{"compound": "(11-20) calcium zinc oxysulfide surface", "space_group": "P6_3mc", "system": "thickness t = 5.6 Å", "method": "hybrid DFT (HSE06)", "electron affinity [eV]": 2.10}
{"compound": "(110) ZrPbO4 surface", "space_group": "I4_1/a", "system": "thickness t = 7.4 Å", "method": "WC", "electron affinity [eV]": 5.12}
{"compound": "Ca2SF2", "system": "film with its surfaces parallel to the (11-20) planes, ca. 10 Å thick, in the ordered crystal's own setting, outermost Ca sites occupied by Zn", "method": "hybrid DFT (HSE06)", "electron affinity [eV]": 3.33}
{"compound": "Mg2HfO4", "space_group": "C2/m", "system": "(010) surface, 8.2 Å film", "method": "hybrid DFT (HSE06)", "electron affinity [eV]": 2.12}